First-principles data

Q: What does r2SCAN shifted to the HSE06 gap give for monoclinic KZnNpO5 in C2/c, #15?
A: The direct-transition absorption onset at α = 1 × 10⁴ cm⁻¹ is 3.55 eV, the computed optical absorption onset relative to Eg is 0.67 eV, the direct-transition absorption onset at α = 10 × 10⁴ cm⁻¹ is 3.77 eV, the α_direct at λ = 589 nm is 0.00 per μm and the theoretical maximum power conversion efficiency of a 0.5 μm thick solar cell from direct absorption is 1.8 %.

Task: estimate the r2SCAN shifted to the HSE06 gap result for PbAlIO6 in P312.
Answer: direct-transition absorption onset at α = 1 × 10⁴ cm⁻¹ 3.57 eV, computed optical absorption onset relative to Eg 0.22 eV, direct-transition absorption onset at α = 10 × 10⁴ cm⁻¹ 4.19 eV, α_direct at λ = 589 nm 0.00 per μm and theoretical maximum power conversion efficiency of a 0.5 μm thick solar cell from direct absorption 0.9 %

Q: What does r2SCAN+U shifted to the HSE06 gap give for monoclinic Bi2NiTiO6 in P21/c, #14?
A: The direct-transition absorption onset at α = 1 × 10⁴ cm⁻¹ is 3.55 eV, the computed optical absorption onset relative to Eg is 0.21 eV, the direct-transition absorption onset at α = 10 × 10⁴ cm⁻¹ is 3.83 eV, the α_direct at λ = 589 nm is 0.00 per μm and the theoretical maximum power conversion efficiency of a 0.5 μm thick solar cell from direct absorption is 1.1 %.

Q: What does r2SCAN+U shifted to the HSE06 gap give for MgNiSiO4 olivine?
A: The direct-transition absorption onset at α = 1 × 10⁴ cm⁻¹ is 5.68 eV, the computed optical absorption onset relative to Eg is 0.35 eV, the direct-transition absorption onset at α = 10 × 10⁴ cm⁻¹ is 6.15 eV, the α_direct at λ = 589 nm is 0.00 per μm and the theoretical maximum power conversion efficiency of a 0.5 μm thick solar cell from direct absorption is 0.0 %.

Task: estimate the r2SCAN+rVV10 shifted to the HSE06 gap result for hexagonal CsGdSeS in P-6m2, #187.
Answer: direct-transition absorption onset at α = 1 × 10⁴ cm⁻¹ 3.28 eV, computed optical absorption onset relative to Eg 0.49 eV, direct-transition absorption onset at α = 10 × 10⁴ cm⁻¹ 3.47 eV, α_direct at λ = 589 nm 0.00 per μm and theoretical maximum power conversion efficiency of a 0.5 μm thick solar cell from direct absorption 3.2 %

Task: estimate the r2SCAN shifted to the HSE06 gap result for FrOH·H2O in Cmc21.
Answer: direct-transition absorption onset at α = 1 × 10⁴ cm⁻¹ 5.69 eV, computed optical absorption onset relative to Eg 0.20 eV, direct-transition absorption onset at α = 10 × 10⁴ cm⁻¹ 7.10 eV, α_direct at λ = 589 nm 0.00 per μm and theoretical maximum power conversion efficiency of a 0.5 μm thick solar cell from direct absorption 0.0 %

Task: estimate the r2SCAN+U shifted to the HSE06 gap result for CrCmTeO6 in P-31c.
Answer: direct-transition absorption onset at α = 1 × 10⁴ cm⁻¹ 4.73 eV, computed optical absorption onset relative to Eg 0.68 eV, direct-transition absorption onset at α = 10 × 10⁴ cm⁻¹ 5.17 eV, α_direct at λ = 589 nm 0.00 per μm and theoretical maximum power conversion efficiency of a 0.5 μm thick solar cell from direct absorption 0.0 %

Task: estimate the r2SCAN shifted to the HSE06 gap result for tetragonal SrCaH2Cl2 in P4mm, #99.
Answer: direct-transition absorption onset at α = 1 × 10⁴ cm⁻¹ 5.04 eV, computed optical absorption onset relative to Eg 0.04 eV, direct-transition absorption onset at α = 10 × 10⁴ cm⁻¹ 6.02 eV, α_direct at λ = 589 nm 0.00 per μm and theoretical maximum power conversion efficiency of a 0.5 μm thick solar cell from direct absorption 0.0 %

Task: estimate the r2SCAN+rVV10 shifted to the HSE06 gap result for C4H8Br2N4 in P21/c.
Answer: direct-transition absorption onset at α = 1 × 10⁴ cm⁻¹ 4.90 eV, computed optical absorption onset relative to Eg 0.07 eV, direct-transition absorption onset at α = 10 × 10⁴ cm⁻¹ 5.18 eV, α_direct at λ = 589 nm 0.00 per μm and theoretical maximum power conversion efficiency of a 0.5 μm thick solar cell from direct absorption 0.0 %

Q: What does r2SCAN shifted to the HSE06 gap give for monoclinic Rb3(AsF6)Cl2 in C2/m, #12?
A: The direct-transition absorption onset at α = 1 × 10⁴ cm⁻¹ is 5.15 eV, the computed optical absorption onset relative to Eg is 0.19 eV, the direct-transition absorption onset at α = 10 × 10⁴ cm⁻¹ is 8.19 eV, the α_direct at λ = 589 nm is 0.00 per μm and the theoretical maximum power conversion efficiency of a 0.5 μm thick solar cell from direct absorption is 0.0 %.

Q: What does r2SCAN shifted to the HSE06 gap give for RbReF8 in P4/nmm?
A: The direct-transition absorption onset at α = 1 × 10⁴ cm⁻¹ is 4.10 eV, the computed optical absorption onset relative to Eg is 0.43 eV, the direct-transition absorption onset at α = 10 × 10⁴ cm⁻¹ is 4.76 eV, the α_direct at λ = 589 nm is 0.00 per μm and the theoretical maximum power conversion efficiency of a 0.5 μm thick solar cell from direct absorption is 0.1 %.

Q: What does r2SCAN shifted to the HSE06 gap give for tetragonal Na3MnH8 in I-42m, #121?
A: The direct-transition absorption onset at α = 1 × 10⁴ cm⁻¹ is 4.06 eV, the computed optical absorption onset relative to Eg is 0.63 eV, the direct-transition absorption onset at α = 10 × 10⁴ cm⁻¹ is 6.14 eV, the α_direct at λ = 589 nm is 0.00 per μm and the theoretical maximum power conversion efficiency of a 0.5 μm thick solar cell from direct absorption is 0.0 %.